zinc gallium selenide (ZnGa2Se4) (space group I-4), on the lattice of CdGa2Se4 by GLLB-SC -> mh* (harmonic average over directions) 0.428 mₑ
HfZrTi2O8 (space group Pmmm), +1% biaxial strain in the (001) plane by PBE -> mh* (harmonic average over directions) 2.468 mₑ, total energy per atom referenced to zero strain 3.881 meV/atom, mean in-plane stress σ∥ (positive = tensile) 5.123 GPa